Simulation summary

When Ru impurity at the bcc W Σ5 (310)[001] symmetric tilt GB (1.26 solute atoms per nm²) is calculated with PBEsol (remark: the same calculation in r2SCAN missed its lab check), the minimum segregation energy over all sites, relative to the most stable bulk W site (negative if bound) is -0.99 eV.